Calculated properties

r2SCAN+rVV10 run on amorphous SiO2 with 4.1 OH per nm², band of the Si-O stretch of OH bonded to Si (the 3rd highest in wavenumber of 3 such; one mode per cell) at the reacting site before the step O-H* + O-SiMe2(NMe2)* → (O)2SiMe2* + HNMe2 (earlier: SiMe2(NMe2)2 binds at O-H and loses NMe2 as HNMe2), 1.5 nm² cell (remark: one small patch, and a learned potential made the glass) finished: bond length averaged over the stretching bonds = 1.630 angstrom, bond-projected interatomic force constant in Cartesian coordinates = 25.8 eV/Å²